First-principles data

Q: What does vdW-DF3-opt2 give for CsNb2Te4 in Pmm2?
A: The volume is 33.1 Å³ per atom.

Q: What does r²SCAN+rVV10 give for Cs2GeSbAs in Pbam?
A: The volume is 39.8 Å³ per atom.